First-principles data

Within PBEsol, AgGaSO [P1, no. 1] (P1-ordered, unlike-pair fraction 55%) (remark: doubtful: a label or description may not fit the structure that was computed) is found to have a median energy of optical transitions of 5.367 eV and an energy per atom referenced to the I212121 atomic arrangement of 3.558 meV per atom.

BaGe3Te4 [Pm, no. 6] was studied in rVV10, where its median energy of optical transitions equals 2.217 eV.